First-principles data

Q: What does DFT (PBEsol) give for cadmium metaarsenate [P-31m, trigonal] (+1.5% biaxial strain in the (0001) plane)?
A: The strain perpendicular to the (0001) plane is -1.290 %.

Task: estimate the DFT (PBE) result for Ga₂NP [P3m1, trigonal] (-3% biaxial strain in the (0001) plane).
Answer: strain perpendicular to the (0001) plane 1.427 %

Q: What does DFT (PBE) give for AuCuSn2 [P-6m2] (+0.8% biaxial strain in the (0001) plane)?
A: The strain perpendicular to the (0001) plane is -0.572 %.

Task: estimate the DFT (PBEsol) result for Sn₂CGe [P6₃mc, hexagonal] (+1% biaxial strain in the (0001) plane).
Answer: strain perpendicular to the (0001) plane -0.491 %